DFT results

transition-state theory on optB88-vdW//r2SCAN+rVV10 gives the reaction Ru(cymene)(chd·H)* + H2 → RuH(cymene)* + chd·H2 on methylated amorphous SiO2 (a model of SiOCH), with 2.8 Si-CH3 and 1.4 OH per nm², carrying the product of O-H* + Ru(cymene)(chd) → O-Ru(cymene)(chd·H)* (1.45 nm² cell, gas at 10 Pa) (remark: not checked against measurements; one patch of a glass that a learned potential made; the slab may have a lower form) a log10 k_des (k_des in s⁻¹) for the gaseous product at 250 °C of 12.2.